Simulation summary

Within DFT (r2SCAN), MgNbCo2 (Fm-3m, No. 225) is found to have an average volume per atom of 13.9 Å^3/atom.
La8GaAl7O24 (Pm-3m, No. 221) was studied in DFT (r2SCAN), where its average volume per atom equals 11.0 Å^3/atom.